With rev-vdW-DF2//r2SCAN+rVV10, we obtain for the etch step (*O)3SiF + HF(g) + H2O(g) → (*O)2SiF2 + *OH + H2O(g) (HF breaking the Si-O back bond, with H2O as the proton's relay) on α-quartz SiO2(10-10) with 7.6 vicinal silanols per nm² (1.31 nm² cell) (remark: not checked against measurements; a better way to the gas may need less; the reference surface relaxed to a lower form) an energy change on desorption of the gaseous product of 0.46 eV. With r2SCAN ΔSCF on r2SCAN+rVV10 geometries, we obtain for an O atom (bonded to C, and to Zr of the surface; accepting an H bond from O) of intact adsorbed HCOOH on hydroxylated monoclinic ZrO2(-111), with 4.5 bridging OH per nm² (coverage 0.75 per nm²) (remark: its lab check passed, but had no case like this; at best metastable, as a reacted form is lower; a bond of the surface opens) an O 1s binding energy (referenced to the vacuum level of the adsorbate-free surface, calibrated to one measured line) of 535.72 eV, an O 1s core-level shift with respect to the substrate line of 1.06 eV, an initial-state component of the O 1s binding energy shift with respect to the substrate line of 0.08 eV and a final-state contribution to the O 1s core-level shift relative to the substrate peak of 0.98 eV. With r2SCAN meta-GGA, we obtain for ruthenium aluminide (RuAl) in No. 221 (isotropic in-plane tensile strain, (110) orientation, out-of-plane lattice spacing optimized) (remark: run without spin, though a magnetic state lies lower at the highest stress) a lowest Christoffel eigenvalue ρv² over all propagation directions (6% biaxial strain) of 64.4 GPa. With r2SCAN with HSE06 band edges, we obtain for a Moᵢ center in rutile stannic oxide (remark: a lower state may be missing; less sure for a partly filled d or f shell; an unsure finite-size correction; the host's gap may be too narrow) a trap level E_t − E_v (3+/2+) of 2.44 eV and a trap depth E_c − E_t (3+/2+) of 0.41 eV. With transition-state theory on r2SCAN+rVV10 (no better than guessing on published processes), we obtain for the initial uptake of bis(cyclopentadienyl)ruthenium after the inhibitor trimethoxy(propyl)silane (100 Pa; a full layer wherever it stays) on bare Ru(0001) versus methylated amorphous SiO2 (a model of SiOCH), with 2.8 Si-CH3 and 1.4 OH per nm² (precursor at 10 Pa) (remark: this method missed its lab check on sticking probabilities; first steps on ideal surfaces, not a film's selectivity; one patch of a glass that a learned potential made; the slab may have a lower form; this approach missed its lab check on selectivity; uptake on Ru(0001) may be too high; uptake on SiOCH may be too low) a log10 of the ratio of the uptake rate on Ru(0001) to that on SiOCH at 150 °C of 18.1, a log10 of the ratio of the uptake rate on Ru(0001) to that on SiOCH at 250 °C of 13.7 and a log10 of the ratio of the uptake rate on Ru(0001) to that on SiOCH at 350 °C of 10.8. With detailed balance with unit sticking on RPBE//rev-vdW-DF2, we obtain for HCHO adsorbed on Co/Si-terminated CoSi2(110) (remark: the same calculation in rev-vdW-DF2 missed its lab check on binding energies) a log10 of the thermal desorption rate constant k_des in s⁻¹ at 200 °C of 4.0, a log10 of the thermal desorption rate constant k_des in s⁻¹ at 300 °C of 6.3 and a log10 of the thermal desorption rate constant k_des in s⁻¹ at 400 °C of 7.8. With transition-state theory on r2SCAN+rVV10, we obtain for the reaction Hf(NMe2)4 → Hf(NMe2)3* + NMe2* (Hf(NMe2)4 = tetrakis(dimethylamido)hafnium) at a full inhibitor layer of butylphosphonic acid (bound by BuPO3H2 → PC4H10O3* + ½ H2; 5.4 per nm²) on bare (110) face of tungsten (1.48 nm² surface unit cell, gas-phase pressure of 10 Pa) (remark: not checked against measurements; a structure isn't fully relaxed; a surface atom is drawn up, over an unknown barrier; from a constrained structure, not a true saddle; its electronic state is in doubt; the inhibitors move aside, over an unknown barrier; with estimated vibrations) a log10 of the frequency factor for reaction of the adsorbed molecule in s⁻¹ at 250 °C of 8.2 and a log10 of the first-order rate constant for reaction of the adsorbed species, in s⁻¹, at 250 °C of -108.3. Calculations on a Ruᵢ center in monoclinic hafnium dioxide (charge +3, spin 1/2, about Ci symmetry, nucleus: Ru with 6 O at 1.98 to 2.18 Å and 2 Hf at 2.58 Å, part of the defect and with the most spin) with r2SCAN on HSE06 geometries yield a net unpaired spin inside the atomic Voronoi polyhedron of 0.759 electrons. With PBE0-D3(BJ)/SMD//B3LYP-D4, we obtain for Ge–Si bond oxidation in GeH₂(SiH₃)-SiH₃ (SiGe model cluster) by aqueous HO₂⁻ (2 more waters included explicitly, 1 mol dm⁻³ etchant, oxidation proceeds stepwise) (remark: this method missed its lab check; the vibrations don't confirm a saddle) an activation free energy from the separated reactants to the first transition state (Si–O bond formation) at 25 °C of 35.5 kJ mol⁻¹. With transition-state theory on rev-vdW-DF2//r2SCAN+rVV10, we obtain for the reaction Hf(NMe2)4 → Hf(NMe2)3* + NMe2* (Hf(NMe2)4 = tetrakis(dimethylamido)hafnium) at a full inhibitor layer of ethanethiol (bound by EtSH → C2H5S* + ½ H2; 6.3 per nm²) on bare (0001) face of ruthenium (1.57 nm² surface unit cell, gas-phase pressure of 10 Pa) (remark: not checked against measurements; a structure isn't fully relaxed; from a constrained structure, not a true saddle; the final products' energy is unknown; with estimated vibrations) a log10(r_net / s⁻¹) per site at 150 °C, competing reactions neglected of -58.1, a log10(r_net / s⁻¹) per site at 250 °C, competing reactions neglected of -48.3 and a log10(r_net / s⁻¹) per site at 350 °C, competing reactions neglected of -41.6. With r2SCAN+rVV10, we obtain for the reaction O-H* + RuCpEt(CO)2 → O-Ru(C5H5)(CO)2* + C2H6 (RuCpEt(CO)2 = dicarbonyl(cyclopentadienyl)(ethyl)ruthenium) on β-Si₃N₄(0001) with surface group densities of 6.0 nm⁻² (OH) and 6.0 nm⁻² (NH) (A = 1.50 nm² per cell) (remark: not checked against measurements; the slab has a lower form) a reaction energy to the adsorbed products, relative to the separated reactants of -1.06 eV, a ΔE_rxn (separated reactants → separated products) of -0.78 eV and a gaseous product desorption energy of 0.28 eV. Calculations on the gas-phase reaction CH2CCHC(CH2)OH → CH2CCCCH2 + H2O with transition-state theory on ωB97M-V//PBE0-D3(BJ) with Lindemann falloff (remark: this method missed its lab check on main-group rates) yield a log₁₀ of the unimolecular rate constant k_uni (s⁻¹) at 300 °C in 100 Pa of N₂ of -15.6. With binary-encounter-Bethe (BEB) theory on Hartree-Fock orbitals with an ωB97M-V threshold, we obtain for gaseous GaH2(NMe3) (name: dihydrido(trimethylamine)gallium) (remark: not checked against measurements) a k_iz (Maxwellian, T_e = 2 eV) of 1.3e-15 m³/s, a k_iz (Maxwellian, T_e = 3 eV) of 5.7e-15 m³/s, a k_iz (Maxwellian, T_e = 5 eV) of 2.5e-14 m³/s and a k_iz (Maxwellian, T_e = 10 eV) of 1.1e-13 m³/s. Calculations on the gas-phase ion-pair formation e⁻ + Ru(Me-amd) → Ru⁺ + Me-amd⁻ + e⁻ (Me-amd: N,N'-dimethylacetamidinato) with B2GP-PLYP-D3(BJ)//ωB97X-D3(BJ) (remark: not checked against measurements; a ground state's spin is unsure; an atom's spin-orbit lowering may be too small) yield an E_th (thermochemical, 0 K) of 8.34 eV. Calculations on an O atom (bonded to 2 In and 2 Zn; 3.74 Å from the defect) at interstitial H (charge +1; as a hydroxyl; nearest metals Zn at 2.4 Å, Ga at 2.6 Å, Ga at 2.6 Å, In at 3.1 Å and Zn at 3.2 Å) in a-InGaZnO₄ at a low density of 5.53 g/cm³ with LAK on r2SCAN geometries (remark: such values missed their lab check; a learned potential made the glass; the sign means little, as η is near 1) yield an oxygen-17 quadrupolar coupling C_Q of 1.36 MHz. With ωB97X-D3(BJ), we obtain for gaseous SnMe(OH)3⁻ (doublet, anion of: trihydroxo(methyl)tin) a Sn–C distance of 2.170 Å, a minimum center–ligand bond length r(Sn–O) of 2.029 Å, a maximum centre-to-ligand Sn–O distance of 2.127 Å, a minimum C-Sn-O angle of 100 deg, a ∠(C–Sn–O)_max of 103 deg and a smallest O–Sn–O valence angle of 86 deg.